## Bi3Cd5O12 (space group R-3)
r²SCAN results
average volume per atom: 14.6 Å3/atom

## LaGeSb (space group Cmcm)
r2SCAN+rVV10 results
average volume per atom: 27.0 Å3/atom

## AgHg2 intermetallic (space group I4/mcm)
r2SCAN+rVV10 results
average volume per atom: 21.7 Å3/atom

## ordered PbZr0.2Ti0.8O3 (space group Cmm2)
r2SCAN+U results
average volume per atom: 13.4 Å3/atom

## Cs12CaHg11Sb12Se36 (space group Cm)
HSE06 results
average volume per atom: 34.8 Å3/atom

## Y2SnSb (space group Cmcm)
r2SCAN+rVV10 results
average volume per atom: 28.5 Å3/atom

## yttrium copper scandium telluride YCu2ScTe4 (space group P2/m)
r2SCAN+rVV10 results
average volume per atom: 26.8 Å3/atom

## Ti3CO (space group C2/c)
r²SCAN results
average volume per atom: 11.7 Å3/atom